Simulation summary

Crystal  Symmetry  Theory  Electron occupation of the 5d subshell per platinum atom  Centroid of the occupied Pt 5d PDOS (E_F = 0) [eV]  Electron occupation of the 3p subshell per silicon atom  Centroid of the occupied Si 3p PDOS (E_F = 0) [eV]
Th2OsPt3Si4  P-4m2, No. 115  r2SCAN meta-GGA  8.8  -4.81  2.8  -4.22